First-principles data

Within r²SCAN+rVV10, the reaction PH2C(CH3)3(g) → PHC(CH3)3* + H* (dissociative adsorption; PHC(CH3)3 goes to the Ga atom and H to the P atom) at the two atoms of one dimer (bare Ga and bare P) on clean GaP(001)-2×4 with mixed dimers (2.36 nm² cell) is found to have a TS bond length of the new P-Ga bond of 2.38 Å, a TS bond length of the new H-P bond of 1.74 Å, a TS bond length of the scissile P-H bond of 1.71 Å and a transition-state ν_imag (lower bound) of 876 cm-1.